low-cristobalite SiO₂(101) (single-silanol coverage: 4.9 nm⁻²), band of the Si-O stretch of OH bonded to Si (mixed with the bend of OH bonded to Si; motion of the slab's own bonds; the higher in wavenumber of 2 such; one mode per cell) at the reacting site before the step O-SiMe3* + SiH(NMe2)3 → O-SiH(NMe2)2* + SiMe3(NMe2) (earlier: SiMe3(NMe2) binds at O-H and loses NMe2 as HNMe2), 1.6 nm² cell / r²SCAN+rVV10 (remark: not checked against measurements) / IR intensity per cell with the field normal to the surface 2.4 km/mol
amorphous InGaZnO₄ with 6.9 OH/nm², band of the Mo-O stretch of O bonded to Ga and Mo (the higher in wavenumber of 2 such; one mode per cell) at the reacting site after the step O-MoO2Cl* + H2O → O-MoO2(OH)* + HCl (earlier: MoO2Cl2 binds at O-H and loses Cl as HCl), 1.2 nm² cell / GGA-PBEsol (remark: not checked against measurements; one small patch, and a learned potential made the glass; the product may have lower forms; rough, from few k-points) / absolute IR intensity A per cell (E ∥ surface, both directions summed) 130 km/mol
clean Si(001)-(2×1) surface, band of the scissor of PH2 bonded to Si (one mode per cell) at the reacting site after the step PH3(g) → PH2* + H* (at the two atoms of one dimer (bare Si and bare C)), 2.4 nm² cell / r²SCAN+rVV10 (remark: not checked against measurements; the product may have lower forms) / IR intensity per cell with the field normal to the surface 2.3 km/mol
β-Si₃N₄(0001) with 6.0 NH₂/nm² and 6.0 NH/nm², band of the bend of NH bonded to two B and Si (mixed with the bend of NH bonded to two Si; the lower in wavenumber of 2 such; one mode per cell) at the reacting site after the step N-H* + B2H6 → N-B2H5* + H2, 1.5 nm² cell / GGA-PBEsol (remark: not checked against measurements; the product may have lower forms) / IR intensity per cell with the field normal to the surface 0.7 km/mol
hydroxylated monoclinic HfO₂(1̄11) with terminal and bridging OH densities of 2.3 and 2.3 nm⁻² respectively, band of the antisymmetric Hf-O stretch of O bonded to three Hf and Mo (one mode per cell) at the reacting site after the step O-MoO2Cl* + H2O → O-MoO2(OH)* + HCl (earlier: MoO2Cl2 binds at O-H and loses Cl as HCl), 1.3 nm² cell / GGA-PBEsol (remark: not checked against measurements; the product may have lower forms; less sure, as it couples to atoms that were held) / IR intensity per cell with the field normal to the surface 1.5 km/mol
uncovered (110) face of molybdenum, band of the rock of CH3 bonded to three Mo (the higher in wavenumber of 2 such; one mode per cell) at the reacting site before the step Me* → CH2* + H* (earlier: Me is adsorbed alone), 1.1 nm² cell / rev-vdW-DF2 (remark: not checked against measurements) / IR intensity per cell with the field normal to the surface 0.0 km/mol
bare Ru(0001), band of the Ru-O stretch of O bonded to Mo and Ru (the lower in wavenumber of 2 such; one mode per cell) at the reacting site before the step MoO2Cl* → MoO2* + Cl* (earlier: MoO2Cl2 dissociates at its bond to Cl), 1.0 nm² cell / GGA-PBEsol (remark: not checked against measurements) / IR intensity per cell with the field normal to the surface 4.6 km/mol